Q: What does DFT-r2SCAN give for Cd3Zn2Se2Te3 (R3m) (-0.75% biaxial strain in the (0001) plane)?
A: The volume is 29.7 Å³/atom.